Computed values

According to RPBE, the (10-11) surface of CaRu6P4 [P-6m2] has a dissociation barrier of adsorbed N₂ (RPBE) of 1.15 eV, an activation barrier Ea for dissociating gaseous N₂ on the surface, calculated with the RPBE functional of 0.49 eV, a RPBE energy of N₂ fragments coadsorbed on neighboring sites of -0.58 eV, an ETS for N₂ dissociation in RPBE of 0.49 eV and a RPBE molecular adsorption energy of N₂ of -0.66 eV.